First-principles data

When rock-salt PbTe [Fm-3m] is calculated with revPBE, the longitudinal wave velocity v_l is 2.92 km/s, the transverse sound velocity is 1.72 km/s and the Debye temperature θ_D is 165 K. As measured, it has a longitudinal speed of sound of 2807 m/s, or 2.807 km/s, a transverse speed of sound of 1610 m/s (300 K, ultrasonic pulse-echo) and a Debye temperature of 130 K (calorimetric, average over 20-260 K).